Simulation summary

When the (11-20) surface of PtAu2 in P-3m1 (7.1 Å film) is calculated with DFT (PBEsol), the density of states N(E) averaged over approximately EF ± 0.2 eV is 0.562 states/eV per atom.
We ran HSE06+D3(BJ) on a 2D sheet of TaS5 in P21/m, No. 11 (2L) and found that its density of states N(E) averaged over approximately EF ± 0.2 eV is 0.210 states/eV per atom.
We ran DFT (LDA) on a (001) slab of Cr2Ti2C3 in C2/m, No. 12 (14.4 Å thick) and found that its density of states N(E) averaged over approximately EF ± 0.2 eV is 0.858 states/eV per atom and its highest spin magnetic moment among all atomic sites is 0.000 Bohr magnetons.
We ran PBEsol+SOC on a (111) film of Mn3Sb (about 9 Å thick, with Rh for the outermost Mn) and found that its density of states N(E) averaged over approximately EF ± 0.2 eV is 0.896 states/eV per atom, its highest spin magnetic moment among all atomic sites is 2.299 Bohr magnetons and its largest absolute orbital contribution to an atom's magnetic moment is 0.024 Bohr magnetons.
We ran DFT (r2SCAN) on a (101) slab of Sn2AlNb5 in I4/mcm, No. 140 (9.2 Å thick) and found that its density of states N(E) averaged over approximately EF ± 0.2 eV is 0.650 states/eV per atom.
When a (100) slab of CuCsF3 in P4/mbm, No. 127 (9.7 Å thick) is calculated with EV93, the density of states N(E) averaged over approximately EF ± 0.2 eV is 0.180 states/eV per atom, the near-EF spin polarization is -0.44 % and the highest spin magnetic moment among all atomic sites is 0.698 Bohr magnetons.
When a thin film exposing the (001) face of Mo2Nb6Hf (≈9-Å-thick layer with the outermost Nb substituted by V, indices in the ordered crystal's lattice basis) is calculated with DFT (LDA), the density of states N(E) averaged over approximately EF ± 0.2 eV is 1.221 states/eV per atom.
When MnTi4Zr in C2/m, No. 12 is calculated with DFT (LDA), the density of states N(E) averaged over approximately EF ± 0.2 eV is 0.929 states/eV per atom.
When a thin film exposing the (100) face of Ni2CoTa (thickness t ≈ 7 Å) is calculated with DFT (r2SCAN), the density of states N(E) averaged over approximately EF ± 0.2 eV is 1.029 states/eV per atom.
We ran DFT (PBEsol) on a (100) slab of CoLaSb2 in P4/nmm, No. 129 (10.9 Å thick) and found that its density of states N(E) averaged over approximately EF ± 0.2 eV is 0.560 states/eV per atom, its near-EF spin polarization is 6.12 % and its highest spin magnetic moment among all atomic sites is 0.803 Bohr magnetons.
When AgIn5 in Cmmm is calculated with DFT (LDA), the density of states N(E) averaged over approximately EF ± 0.2 eV is 0.437 states/eV per atom.
We ran DFT (r2SCAN) on Zr2ScP in Cmcm, No. 63 and found that its density of states N(E) averaged over approximately EF ± 0.2 eV is 0.928 states/eV per atom.
When a (100) slab of SnInPd3 in C2/m, No. 12 (9.7 Å thick) is calculated with DFT (r2SCAN) (remark: doubtful), the density of states N(E) averaged over approximately EF ± 0.2 eV is 0.404 states/eV per atom.
We ran hybrid DFT (HSE06) on a (11-20) slab of MoWTi2C4 in R3m, No. 160 (6.1 Å thick) and found that its density of states N(E) averaged over approximately EF ± 0.2 eV is 0.198 states/eV per atom.
We ran MVS on the (101) surface of AuAl in I4/mcm (10.5 Å film) and found that its density of states N(E) averaged over approximately EF ± 0.2 eV is 0.312 states/eV per atom.
When a (111) slab of L12 Al3Zr (4.7 Å thick) is calculated with DFT (LDA) (remark: doubtful), the density of states N(E) averaged over approximately EF ± 0.2 eV is 0.863 states/eV per atom.